{"formula": "Cs3RbTe2", "sg": "P-4m2", "case": "+1.5% biaxial strain in the (001) plane", "xc": "PBEsol", "static ε_r": 6.4}
{"formula": "WSrBa₂O₆", "sg": "C2/m", "xc": "r2SCAN", "static ε_r": 24.8}
{"formula": "CaGaInS4", "sg": "P4/nbm", "xc": "r2SCAN", "static ε_r": 15.8}
{"formula": "Pb₂Sb₂O₄IBr", "sg": "Pm", "xc": "PBEsol", "static ε_r": 23.4}
{"formula": "CuBa₂O₂F", "sg": "R-3m", "case": "biaxially strained by +1% in the (0001) plane", "xc": "r2SCAN", "static ε_r": 11.7}
{"formula": "NiSrSeO₆", "sg": "P312", "case": "at the lattice parameters of SrNiTeO₆", "xc": "PBEsol", "remark": "doubtful", "static ε_r": 12.9}
{"formula": "SnSrRb₂S₄", "sg": "I-42m", "xc": "PBEsol", "static ε_r": 8.9}
{"formula": "InScK₂O₄", "sg": "P2/m", "case": "at the lattice parameters of K₂TlInO₄", "xc": "r2SCAN", "static ε_r": 19.9}
{"formula": "Na3PS4", "sg": "Pmn21", "xc": "r2SCAN", "static ε_r": 5.5}
{"formula": "AgRbBr₂", "sg": "R-3m", "xc": "r2SCAN", "static ε_r": 8.0}
{"formula": "SrCa5P3At3", "sg": "Cm", "case": "at 4.5 GPa", "xc": "r2SCAN", "static ε_r": 10.3}
{"formula": "TiAg₃F₇", "sg": "R3m", "xc": "r2SCAN", "static ε_r": 9.2}
{"formula": "Ag₂ThSr₂S₅", "sg": "C2/m", "xc": "PBEsol", "static ε_r": 14.4}
{"formula": "MgCdHg2S4", "sg": "Pm", "xc": "SOGGA11", "static ε_r": 12.5}
{"formula": "BN", "sg": "F-43m", "case": "-1% uniaxial strain along [001]", "xc": "r2SCAN", "static ε_r": 6.9, "measured": "unstrained BN (zincblende, F-43m): static permittivity 7.1"}
{"formula": "ZrMg₂SO₃", "sg": "Cm", "xc": "r2SCAN", "static ε_r": 17.8}
{"formula": "MgSnSeO6", "sg": "P312", "xc": "r2SCAN", "static ε_r": 11.0}
{"formula": "Mg₃BeO₄", "sg": "I-42m", "xc": "r2SCAN", "static ε_r": 6.4}
{"formula": "LiNaK₂SSe", "sg": "Pmm2", "xc": "PBEsol", "static ε_r": 10.3}
{"formula": "GaCuNa₂F₆", "sg": "C2/m", "case": "at the lattice parameters of Ag₂CuGaF₆", "xc": "PBEsol+D3(BJ)", "static ε_r": 6.2}
{"formula": "Pd₄Y₃LaO₁₀", "sg": "Pm", "case": "biaxially strained by +2.4% in the (001) plane", "xc": "PBEsol", "remark": "doubtful", "static ε_r": 20.6}
{"formula": "Nb₂PbO₆", "sg": "C2/m", "xc": "r2SCAN", "static ε_r": 29.3, "measured": "Nb2PbO6 (tungsten bronze): static permittivity 225 (ceramic, 298 K)"}
{"formula": "10H-ZnS", "case": "biaxially strained by +1.5% in the (11-20) plane", "xc": "PBEsol", "static ε_r": 9.2, "measured": "unstrained ZnS (phase not stated): static permittivity 8.32 (298 K, eps11, clamped, at 10 kHz)"}
{"formula": "KGeP", "sg": "P3m1", "xc": "PBEsol", "remark": "doubtful", "static ε_r": 12.6}
{"formula": "AgNaC₂", "sg": "P4/mmm", "xc": "r2SCAN", "static ε_r": 5.7}
{"formula": "VTl₃Se₄", "sg": "I-43m", "case": "biaxially strained by +1.5% in the (111) plane", "xc": "PBEsol", "static ε_r": 23.9}
{"formula": "Mg3Zn3S2Te4", "sg": "P1", "xc": "PBEsol", "remark": "doubtful", "static ε_r": 9.7}
{"formula": "spinel Ge₃N₄", "xc": "r2SCAN+D3(BJ)-ATM", "static ε_r": 14.6, "measured": "Ge3N4 (amorphous): static permittivity 8 (CVD film)"}
{"formula": "Zn₅Be₃S₇Se", "sg": "P3m1", "xc": "PBEsol", "static ε_r": 8.6}
{"formula": "Ba2HFI2", "sg": "P-4m2", "xc": "r2SCAN", "static ε_r": 9.3}
{"formula": "GaMg₂AgS₄", "sg": "I-42m", "xc": "r2SCAN+D4", "static ε_r": 7.2}
{"formula": "pyrochlore Hf₂Lu₂O₇", "xc": "r2SCAN+D3(BJ)", "static ε_r": 49.2}